Simulation summary

Crystal; Case; Theory; Nearest-neighbor Nb-O distance (charge state +2) [angstrom]; Nb dopant offset from the lattice site at q = +2 [angstrom]; Nearest-neighbor Nb-O distance (charge state +1) [angstrom]; Nb dopant offset from the lattice site at q = +1 [angstrom]; Nearest-neighbor Nb-O distance (charge state 0) [angstrom]; Nb dopant offset from the lattice site at q = 0 [angstrom]
C-type Dy2O3; Nb on the Dy site (NbDy), substitutional site 8a, coordination number 6 with O ligands, mean bond length at the site 2.28 Å; DD-RSH-CAM; 1.99; 0.00; 2.08; 0.00; 2.16; 0.00